At the r²SCAN+SOC level, neutral P on the Rh site in RhMoP in Pnma, no. 62 (cell size N_atoms = 24) shows a DOS within ~0.4 eV of EF of 0.542 states/eV per atom.

At the SOGGA level, Sn₂Cu₂Pd in P6̄m2, no. 187 (remark: doubtful: it includes the strain energy of another functional's geometry) shows a formation energy per atom of -0.17 eV per atom.

According to SCAN+rVV10, the Ag₅Zr(110) surface in C2/m, no. 12 (d_slab = 11.0 Å) has a work function φ of 4.28 eV.

At the PBEsol level, Ca3PCl3 in Pm-3m shows an aggregate compressional wave velocity VP of 5.846 km s⁻¹, a polycrystalline transverse sound velocity of 3.463 km s⁻¹ and a Debye temperature (elastic) of 388.3 K.

At the r2SCAN level, the AlGaZn₂Ca(100) surface in Imm2, no. 44 (d_slab = 12.2 Å) shows a work function φ of 4.01 eV.

At the PBEsol level, the Bi₃Sb₂Te₂(100) surface in C2/m, no. 12 (d_slab = 14.4 Å) shows a DOS within ~0.2 eV of EF of 0.346 states/eV per atom.

According to PBEsol, NiPtY in P6̄2m, no. 189 has a formation energy per atom of -0.78 eV per atom.

At the LDA level, the (001) surface of AgGaOS in P21/c (11.6 Å film) shows a theoretical band gap Eg of 1.42 eV.

According to PET-MAD-S 1.6 (machine-learned potential), a neutral Au vacancy (site 5 of 5) in Au12Ag3Ga in P4/mmm (32-atom cell, from the pure elements) has a ΔEf of 0.28 eV.

At the PBEsol level, a neutral S vacancy defect (site 1 of 4) in a sheet of PtHf₃S₈ (cell size N_atoms = 36) shows an electron affinity χ of 5.56 eV.

At the HSE06 level, the SnPb₄S₅(100) surface in I4/m, no. 87 (d_slab = 13.9 Å) shows a γ_surf of 0.25 J/m2.

According to r2SCAN, As substituting for Hg in Cd2HgSe3 in Imm2 (1 in 5) has a theoretical largest energy gap near the Fermi level of 0.851 eV and a theoretical electronic gap between occupied and empty levels of 0.000 eV.

According to LDA, Ge3PO4F3 in P1 (remark: doubtful: it includes the strain energy of another functional's geometry) has a formation energy per atom of -2.10 eV per atom.

According to TM, ZrV19Mo4Si8 in I-4m2 has a DOS within ~0.4 eV of EF of 1.058 states/eV per atom.

According to PBEsol, a neutral Sn vacancy defect in SnRa₂ in Fm3̄m, no. 225 (cell size N_atoms = 24) has a DOS within ~0.4 eV of EF of 0.741 states/eV per atom.

According to rev-vdW-DF2, the (001) surface of RuBiAs in P21/c (9.0 Å film) has a theoretical band gap Eg of 0.00 eV.